Computed values

With PBEsol, we obtain for Bi2Ag2K3Cs [Pm] an enthalpy of mixing ΔH_mix from the Cmcm end members K2AgBi and Cs2AgBi of 10.66 meV per atom.